compound; space group; case; method; remark; result
a-SiO2 with a surface OH coverage of 4.1 per nm²; -; full inhibitor layer of pivalic acid (bound by tBuCOOH + OH* → C5H9O2* + H2O), 2.8 molecules per nm² in a 1.45 nm² surface cell; ωB97M-V//r2SCAN+rVV10; "r2SCAN+rVV10 missed its lab check on layers' densities and losses; one patch of a glass that a learned potential made; the slab has a lower form"; "mean reaction energy per molecule -0.13 eV; reaction energy of putting back the most weakly held molecule -0.09 eV"
bilayer of α-In2Se3 (fourfold side up) on α-In2Se3 (fourfold side down) in AbBcA AcBbA stacking; -; 8 GPa out-of-plane compression, bottom-to-top site notation, anions capitalized; r2SCAN+rVV10; "not checked against measurements; a layer's own planes slip at some shifts, so it may keep its form only by symmetry; the stacking is a saddle in r2SCAN+rVV10 once the layers' own planes may shear"; "energy (enthalpy) relative to AbBcA BaCcB stacking 650.62 meV per unit cell; interlayer spacing between the facing atomic planes 3.188 Å"
interstitial fluorine in a monoclinic HfO2(010) stack between TiN(001) electrodes; -; d = 2.0 Å from the electrode's outermost plane, interface 1, 9.4×10¹³ cm^-2; DFT (PBEsol); "one site in one model; the defect moves or rebonds away from this site; includes another atom's leaving its site; includes a wider rearrangement of the stack; only its sign was checked against measurements"; shift of the electron barrier (positive if the effective work function rises) 0.30 eV
β-Si3N4; P63/m; P on N's site, on the N site with 3 Si neighbours at a mean 1.74 Å, net spin 1 μB at charge -1 and 0 μB at charge -2, in a metastable form at charge -1; hybrid DFT (HSE06); "one charge is never the lowest (negative U); such values missed their lab check"; "emission width at 0 K (electron capture at charge -1) 0.58 eV; emission width at 0 K (hole capture at charge -2) 0.52 eV"
reaction Hf(N(CH3)2)4* → Hf(CH3NCH2)(N(CH3)2)3* + H* on Hf/N-terminated HfN(100); -; -; rev-vdW-DF2; "this method missed its lab check; the program warned about an electronic state; the barrier may be too low, as DFT didn't follow the whole path"; "activation barrier from the adsorbed reactant 0.41 eV; energy of the transition state relative to the gas-phase reactant -2.76 eV"
amorphous SiBCN (hydrogen content 8 at.%, cell composition Si28B24N54C8H10); -; reaction Si-N + H2 → Si-H + H-N of one molecule with one Si-N bond, at one 1.74 Å bond picked as typical, with the attacked Si bonded to 4 N, and the leaving N to 1 B and 2 Si at angles of 116° and 121° to the bond, at the transition state; r2SCAN+rVV10; "the glass is a bond-switching model; other bonds change too; the attacked bond doesn't fully break"; "imaginary wavenumber with the rest of the glass held still 1181 cm-1; distance from the attacked Si to the leaving N 1.90 Å; distance from the attacked Si to the molecule's attacking H 1.68 Å; distance from the molecule's attacking H to the transferred H 1.15 Å; distance from the leaving N to the transferred H 1.22 Å"
amorphous SiO2 between TiN(001) electrodes with 1.7 more O per nm²; -; "Ti atom (bonded to 5 N at 2.01 to 2.15 Å; 3.0 Å from the defect's centre; in the electrode's outer plane) at C on O's site (2.7 Å into the amorphous SiO2 from the electrode's outer plane) in a stack"; r2SCAN ΔSCF; "atoms' shifts narrowly missed their lab check; one small model of the interface; atoms move off their sites"; "core-level Ti 2p3/2 binding energy (from the Fermi level, calibrated to one measured line) 455.23 eV; core-level Ti 2p binding-energy shift (relative to the mean line inside the electrode without the defect) 0.14 eV"
rutile-structured TiO2 with Ti-site Sn substitution (1 in 8 f.u.); -; coherent (110) film at -2% biaxial strain, one C2/m domain, ideal rutile axes chosen so that a ≤ b, 0 K, strain held constant; r2SCAN+rVV10 with PBEsol's Born charges and ε∞; "this method missed its lab check; undoped rutile TiO2 comes out much too soft"; "permittivity between fields of ±1 MV/cm (normal to the film) 116; polarization induced by 1 MV/cm (normal to the film) 10.15 μC/cm²; energy density stored at 1 MV/cm (normal to the film) 5.80 J/cm³"
surface reaction CH3CCH2_ads → CH3CCH_ads + H_ads on CoSi(100), Co/Si termination; -; -; r2SCAN+rVV10//rev-vdW-DF2; "the same calculation in rev-vdW-DF2 missed its lab check; the slab's lower magnetic state isn't used"; activation barrier from the adsorbed reactant 1.13 eV
formation of the HOCH2CH2O⁺/H⁻ ion pair (cation rearranged) in electron collisions with free HOCH2CH2OH molecules; -; parent molecule: ethylene glycol; r2SCAN-D4//ωB97X-D3(BJ); not checked against measurements; thermochemical threshold energy at 0 K 10.07 eV
In-Ga-Zn oxide (amorphous, 2:2:1 metal atomic ratio); -; "O atom (bonded to 3 In; to 2 In and 1 Zn without the defect; 3.79 Å from the defect) at interstitial H (charge -1; as a hydroxyl; nearest metals Ga at 2.4 Å, Zn at 2.4 Å, Ga at 2.6 Å, In at 2.8 Å and Zn at 2.9 Å)"; DFT (r2SCAN); "not checked against measurements; a learned potential made the glass; it may ionize in a larger cell; metals trap two of the electrons, and in HSE06 such forms are almost never as stable as charge +1; without the cell's charged background, about 0.2 eV higher per unit of positive charge; with the core hole its sign may differ"; "initial-state O 1s binding-energy shift (relative to its element's mean in the defect-free film) -0.29 eV; initial-state O 1s binding-energy shift (relative to the same atom without the defect) -0.20 eV"
Cu3Al; Pmmn, orthorhombic; Cu on Al's site paired with one Al vacancy, axes labelled so that a is shorter than b; PBEsol + transition-state theory with r2SCAN vibrations; "the same calculation in r2SCAN missed its lab check on diffusion in compounds; its lowest form is Cu vacancy plus 2 × Cu on Al's site"; log10 of the defect's own diffusion coefficient in cm²/s at 300 °C (along b) -11.7
loss of one F atom from adsorbed BH2F to the Mo(110) surface, leaving BH2* and F*; -; -; optB88-vdW//rev-vdW-DF2; not checked against measurements; reaction energy (each species adsorbed separately) -0.30 eV
AuCd-type MoPt; -; geometry optimized at the r²SCAN level, axis convention b < a < c; r2SCAN + SOC + Boltzmann transport with a constant mean free path; not checked against measurements; "transverse orbital magnetoresistance Δρ/ρ (averaged over three axes, with field times mean free path at 100 T nm) 0.71 %; transverse orbital magnetoresistance Δρ/ρ (averaged over three axes, with field times mean free path at 1000 T nm) 26 %; longitudinal orbital magnetoresistance Δρ/ρ (averaged over three axes, with field times mean free path at 100 T nm) 0.21 %; longitudinal orbital magnetoresistance Δρ/ρ (averaged over three axes, with field times mean free path at 1000 T nm) 5.4 %"
gaseous BiH; -; name: bismuth monohydride; ωB97X-D3(BJ); -; "zero-point energy 0.116 eV; harmonic wavenumber 1863 cm-1"
CoSi2; Fm-3m; Li migration by the interstitial mechanism; DFT (r2SCAN); -; "Bader charge of Li (in the lowest state) 0.83 e; magnetic moment of Li (in the lowest state) 0.0 μB; relaxation volume (in the lowest state) 4.7 Å³; shortest Li-Si distance (in the lowest state) 2.39 Å; shortest Li-Co distance (in the lowest state) 2.63 Å"
gaseous CH2CHO; -; name: vinoxy radical; ωB97M-V//ωB97X-D3(BJ); -; "change in the cation's energy on relaxing from the neutral's geometry (the cation is rearranged) -1.20 eV; change in the anion's energy on relaxing from the neutral's geometry -0.15 eV"
pristine Ru(0001); -; "surface Ru atom (bonded to H and 9 Ru; level with the adsorbate-free surface's top heavy atom; one of 2 alike) beside reacted SiH2(NHtBu)2 (split into C8H21N2Si (on Ru) and H (on Ru)), at a coverage of 0.63/nm²"; r2SCAN+rVV10; other products may be lower; "bond length Ru-H 1.93 Å; shortest bond length Ru-Ru 2.57 Å; longest bond length Ru-Ru 2.74 Å"
gas-phase bond fission of SeS2 yielding SeS + S; -; -; PBE0-D3(BJ)//ωB97X-D3(BJ); not checked against measurements; bond dissociation energy at 0 K 2.41 eV
wurtzite GaN; P63mc; F on N's site, charge +2, no free-carrier scattering, 1e20 defects/cm³, 300 K, relaxation-time approximation; r2SCAN + T-matrix and Boltzmann transport; "this method missed its lab check on dopants that give free carriers; the defect's scattering is probably a little low"; "phonon frequency (below which 50% of the heat is carried) 2.0 THz; phonon mean free path (below which 50% of the heat is carried) 1100 nm"
the aqueous cleavage of the Si-O bond of Si(OH)2F-OSi(OH)3 (a cluster model of SiO2) by water (helped by acetic acid); -; 3 further explicit waters, etchant at 1 mol/L, associative path; r2SCAN-D4/SMD//B3LYP-D4; "this method missed its lab check; the change with temperature is unreliable"; log10 of the Eyring rate per bond in s⁻¹ (80 °C, 1 mol/L of etchant) 4.4
aqueous cleavage of the Si-H bond of Si(OSiH3)3-H (a cluster model of silicon's native oxide) by HO2⁻ (keeping its O-O bond); -; 3 extra explicit H2O, [etchant] = 1 M, associative pathway; ωB97M-V/SMD//B3LYP-D4; this method missed its lab check; "Gibbs energy barrier at 25 °C (largest rise from the reactants or any minimum reached first) 51.1 kJ/mol; log10 of the Eyring rate per bond in s⁻¹ (25 °C, 1 mol/L of etchant) 3.8; log10 of the second-order Eyring rate constant per bond in L mol⁻¹ s⁻¹ (25 °C, dilute limit) 4.1"
wurtzite-type Al0.67Sc0.33N with gallium substituted on 33.3% of the cation sites; -; zero pressure, one Sc16Al16Ga16N48 SQS; hybrid DFT (HSE06); this method missed its lab check; calculated band gap (counting any defect levels) 4.33 eV
Ce replacing Al at the 180° (10-10) DW in wurtzite-phase AlN; -; zigzag IDB*, defect charge +1 e, 1 defect/93 Å² of domain wall; HSE06 on r2SCAN+rVV10 geometries; "not checked against measurements; uncorrected for its images' field, which can attract the wall"; "binding energy to the wall (positive if they attract) 0.060 eV; size of its energy difference between the two domains 0.001 eV"